Calculated properties

Crystal & Space group & Case & Method & Largest lasting moment of a d shell in the paramagnet [μB] & Largest instantaneous moment of a d shell [μB] \\
\hline
Ni16CrIn15 & Fm-3m & - & PBEsol+DMFT & 4.156 & 4.273 \\
VSnS$_{2}$Se$_{2}$ & Pm, monoclinic & - & PBEsol+DMFT & 0.910 & 1.978 \\
FePO$_{4}$ & C2, monoclinic & - & PBEsol+DMFT & 4.704 & 4.731 \\
TiTa$_{2}$Te$_{4}$ & C2/m, monoclinic & (110) face, 10.4 Å thin film & PBEsol+DMFT & 1.053 & 1.889 \\